According to r²SCAN ΔSCF on r²SCAN+rVV10 geometries, an Al atom (in CH3Al; bonded to C, and to 3 O of the surface) of reacted AlHMe2 (split into CH3Al (on O), H (on Al) and CH3 (on Al)) on bare α-Al₂O₃ (0001) substrate (at a coverage of 0.73/nm²) (remark: its lab check passed, but had no case like this; its calibration, in a metal, may not carry over; other products may be lower) has an Al 2p3/2 binding energy (referenced to the vacuum level of the adsorbate-free surface, calibrated to one measured line) of 78.88 eV.

According to transition-state theory with Eckart tunneling on PW6B95-D3(BJ)//ωB97X-D3(BJ), the gas-phase ligand exchange In(CH3)3 + SiCl4 → In(CH3)2Cl + SiCl3CH3 (remark: not checked against measurements) has a log10(k_∞/cm³ molecule⁻¹ s⁻¹) at 100 °C of -28.6, a log10(k_∞/cm³ molecule⁻¹ s⁻¹) at 200 °C of -25.8, a log10(k_∞/cm³ molecule⁻¹ s⁻¹) at 300 °C of -24.0 and a log10(k_∞/cm³ molecule⁻¹ s⁻¹) at 400 °C of -22.7.